Simulation summary

## ordered Mg<sub>0.75</sub>Cd<sub>0.25</sub>Se (P-43m, #215), (110) facet
HSE06, as a correction to r²SCAN+rVV10 results
ionization potential from the HSE06 hybrid functional: 6.77 eV
E<sub>vac</sub> − E<sub>C</sub> (HSE06): 3.74 eV

## Nb<sub>2</sub>CSe<sub>2</sub> (P-3m1, #164)
vdW-DF-cx results
magnetization M: 0.0 μ_B/atom

## ZnIn<sub>2</sub>SnAs<sub>4</sub> (I-42m, #121)
HSE06 with spin-orbit coupling results
linear spin-splitting coefficient at the conduction band minimum (HSE06): 0.10 eV Å
HSE06 Rashba fraction of the CBM spin texture: 0.00 %
HSE06 single-axis weight of the spin polarisation at the bottom of the conduction band: 50 %
overall single-axis fraction of the CBM spin texture (HSE06): 50 %
HSE06 VBM valley splitting: 0.000 meV
difference between the minimum direct gap and the fundamental gap (HSE06+SOC): 0.00 eV

## Pb<sub>2</sub>CdTeO<sub>6</sub> (C2/c, #15)
r²SCAN+rVV10 results
magnetization M: 0.0 μ_B/atom

## Zr<sub>5</sub>Al<sub>6</sub> (Cmmm, #65)
r2SCAN results
average energy of a set of vacancies: 2.04 eV

## Rb2ZrTe3 (P21/c)
HSE06 results
calculated smallest direct gap: 0.87 eV
calculated energy gap including spin-orbit interaction: 0.77 eV

## La(CN2)F (Cmcm), (010) surface
r²SCAN+rVV10 results
E<sub>surf</sub>: 0.9 J/m2

## cubic antiperovskite Ba<sub>3</sub>SbN
r2SCAN results
E<sub>form</sub>: -1.0 eV/atom

## BeRe2O8 (P-3m1)
r2SCAN results
E<sub>form</sub>: -1.9 eV/atom

## In<sub>3</sub>AsSe<sub>3</sub> (R3m, #160), v<sub>Se</sub><sup>0</sup>
r²SCAN+rVV10 results
change in net spin moment caused by a single vacancy: 0.00 μ_B

## Nb<sub>2</sub>S (C2/m, #12), (001) facet
r2SCAN results
remark: on (001), next to Nb
dissociation barrier of adsorbed H<sub>2</sub>O (r2SCAN): 1.01 eV
r²SCAN barrier height E<sub>b</sub> for dissociative chemisorption of gaseous H<sub>2</sub>O: 0.30 eV
adsorption energy ΔE<sub>ads</sub> of H<sub>2</sub>O dissociated into neighboring fragments, calculated with r2SCAN: -0.96 eV
transition-state (TS) energy for H<sub>2</sub>O splitting at the r2SCAN level: 0.304 eV

## Lu<sub>2</sub>Ni<sub>2</sub>Ga (Immm, #71)
PBEsol results
E<sub>form</sub>: -0.6 eV/atom

## LaPtSn<sub>2</sub> (Cmcm, #63)
r²SCAN+rVV10 results
ρ: 9.47 g/cm³
energy above the lowest-energy combination of other phases: 15 meV per atom
E<sub>coh</sub> per atom: 5.28 eV/atom
density of states at the Fermi level: 0.38 per eV per atom

## RbAgCO<sub>3</sub> (Ibca, #73)
r2SCAN results
E<sub>form</sub>: -1.4 eV/atom

## ordered Mg<sub>0.75</sub>Zn<sub>0.25</sub>Se (Pmn2<sub>1</sub>, #31)
r2SCAN results
calculated smallest direct gap: 2.98 eV

## YCo<sub>3</sub>Ni<sub>2</sub> (P6/mmm, #191), (11-20) facet
r2SCAN results
E<sub>surf</sub>: 2.0 J/m2

## HfCl (R-3m)
r²SCAN+rVV10 results
magnetization M: 0.0 μ_B/atom

## ZnInAsSe (R3m, #160)
the study of doping limits (r²SCAN+rVV10, against HSE06's band edges) results
E<sub>CBM</sub> − E<sub>pin</sub> for n-type doping: -0.04 eV

## Zr<sub>3</sub>GeN (Cmcm, #63), compare: mixture
PBEsol results
V<sub>0</sub> (PBEsol): 16.46 Å3/atom
PBEsol formation energy: -1.306 eV/atom

## Zr<sub>8</sub>In (I4/mmm, #139)
r²SCAN+rVV10 results
E<sub>form</sub>: -0.1 eV/atom

## ZrTa2C3 (Immm), (010) surface
BEEF-vdW, on RPBE's structures results
ΔE_CO* (BEEF-vdW): -0.73 eV

## GdZnSi (P-6m2)
r²SCAN+rVV10 results
maximum magnetic moment on an individual atom: 7.17 μ_B
μ_0M_s: 1.45 T
magnitude of the spin polarisation of the Fermi-level density of states: 17 %
lowest energy among non-FM spin configurations, referenced to FM: 5 meV per magnetic atom

## Sr<sub>14</sub>Sn<sub>3</sub>As<sub>12</sub> (R3, #146), (01-12) facet
r2SCAN results
E<sub>surf</sub>: 0.7 J/m2

## Fe2P-type Pt<sub>2</sub>Ge (P-62m, #189), (11-21) facet, slab: large
RPBE results
energy of hydrogen adsorption with the revised Perdew–Burke–Ernzerhof (RPBE) functional: -0.41 eV